[GFN1-xTB (tight binding)] ordered Ga0.75Al0.25N (P-43m), +3% biaxial strain in the (110) plane, other dimensions held: energy relative to the unstrained cell = 15.56 meV/atom, mean in-plane stress, positive in tension = 6.083 GPa
[optB88-vdW] MgZnO2 (P-4m2), -0.75% biaxial strain in the (001) plane: energy relative to the unstrained cell = 0.384 meV/atom, mean in-plane stress, positive in tension = -0.652 GPa
[MEAM (force field)] Si3C2 (Cm), +0.8% uniaxial strain along [010] (remark: doubtful: it relaxed to a cell whose proportions differ from the given one's by over 8%): energy relative to the unstrained cell = 1.252 meV/atom, uniaxial stress, positive in tension = 4.227 GPa
[PBEsol+D3] In2Ga2SSe3 (P3m1), -3% uniaxial strain along [11-20]: energy relative to the unstrained cell = 5.284 meV/atom, uniaxial stress, positive in tension = -2.285 GPa